{"formula": "HfTi2VO8", "sg": "P2/m", "xc": "LDA", "net magnetic moment μ [μB per atom]": 0.08}
{"formula": "body-centered cubic W(111) surface", "case": "22.8 Å thick", "xc": "r²SCAN+rVV10", "remark": "doubtful: it includes the strain energy of another functional's geometry", "surface energy per unit area [J m⁻²]": 4.10, "measured": "W (Im-3m): mean surface energy = 2.9 J/m²"}
{"formula": "RuCoAl2", "sg": "P21", "case": "(001) surface, 9.3 Å film", "xc": "GGA-PBE", "E_vac − EF [eV]": 4.51}
{"formula": "RbFe2As2", "sg": "I4/mmm, no. 139", "xc": "CHGNet 0.3.0 (machine-learned potential)", "cell volume per atom [Å³/atom]": 21.6}
{"formula": "LuNbO4", "sg": "P2/c, no. 13", "xc": "GGA-PBE", "average electron effective mass [m₀]": 2.26}
{"formula": "Mg8S4Se3Te", "sg": "P3m1, no. 156", "case": "neutral Te self-interstitial, 48-atom supercell", "xc": "GGA-PBE", "calculated largest spacing between adjacent energy levels near the Fermi level [eV]": 1.611, "calculated ε(lowest unoccupied) − ε(highest occupied) [eV]": 1.611}
{"formula": "CoPtGeSi(010) surface", "sg": "Pmc21, no. 26", "case": "18.1 Å thick", "xc": "GGA-PBEsol", "E_vac − EF [eV]": 4.72}
{"formula": "fcc Al(111) surface", "case": "20.9 Å thick", "xc": "GGA-PBEsol", "nearest-neighbor distance averaged over all atoms [Å]": 2.841, "film thickness t from the outermost nuclear positions [Å]": 18.63, "minimum interatomic distance [Å]": 2.840}